First-principles data

DFT-r2SCAN run on Zn₃RuSc₁₀ (No. 194) finished: V/N = 21 Å^3/atom
DFT-r2SCAN run on CuLaGe₃ (No. 10) finished: average Bader charge of La = 1.48 e, average Bader charge of Cu = -0.22 e, average Bader charge of Ge = -0.42 e